DFT results

We ran DFT-HSE06 on N incorporated on the O sublattice paired with Ge incorporated on the In sublattice in bixbyite In2O3 (charge +1, spin 1/2, on the In site with 6 O at a mean 2.18 Å, about C1 symmetry, nucleus: In with 5 O at 2.14 to 2.22 Å and 1 N at 2.21 Å, 2.21 Å from the atom with the most spin) (remark: this charge is never the stable one) and found that its quadrupolar coupling constant CQ of ¹¹⁵In is 132 MHz, its EFG asymmetry parameter η is 0.75, its local spin population from Voronoi analysis is -0.006 electrons, its PAW-sphere s spin population of the atom is -0.006 electrons, its integrated p spin density inside the atomic PAW sphere is -0.005 electrons and its atomic d spin population ρd (PAW sphere) is 0.001 electrons.

We ran r2SCAN on HSE06 geometries on Al on Ga's site next to interstitial F in InGaZnO4 [P2/m] (Ga and Zn ordered in rows, charge +2, spin 3/2, about C1 symmetry, nucleus: In with 6 O at 2.13 to 2.27 Å, 3.31 Å from the atom with the most spin) (remark: the sign means little, as η is near 1) and found that its quadrupolar coupling constant CQ of ¹¹⁵In is -140 MHz.